First-principles data

Crystal & Space group & Functional & Remark & Enthalpy of formation [eV atom⁻¹] \\
\hline
ZrSi$_2$Ge & #139 & r2SCAN & - & -0.1 \\
beta-copper aluminum dioxide & - & LDA & doubtful: it includes the strain energy of another functional's geometry & -2.1 \\
Sc$_3$HfTa$_2$P$_6$ & #12 & r2SCAN+rVV10+SOC & - & -1.3 \\
YAgSe$_2$ & #164 & PBEsol & - & -1.2 \\